When the Ga_V defect in zircon-type YVO4 (substitution level 1/8) is calculated with HSE06, the calculated maximum bandgap in the neighbourhood of the Fermi energy is 3.049 eV, the calculated energy gap between occupied and unoccupied states is 0.435 eV, the cell spin magnetic moment is 2 μ_B and the maximum local spin moment is 0.425 μ_B. In experiments on undoped YVO4 (I41/amd), the band gap is 3.8 eV. When the (110) surface of Zn2OS in I-42d (5.2 Å film) is calculated with rMS-RPBEl, the calculated smallest valence-to-conduction band gap at the same k-point is 2.206 eV. We ran r2SCAN on Cd4S3Te in #8 and found that its S–neighbour distance averaged over the 4 closest atoms is 2.577 angstrom. We ran HSE06 on the (11-20) face of Cd2HgO3 in #166 (5.1 Å thick) and found that its ionization potential is 5.87 eV.